Simulation summary

crystal  symmetry  system  theory  first plasmon energy E_p (best-conducting or mean polarisation) [eV]
Mg4Hg3P2  P-3m1  wavelength: 532, thickness: 10  PBEsol, for the best-conducting or the mean polarisation  12.21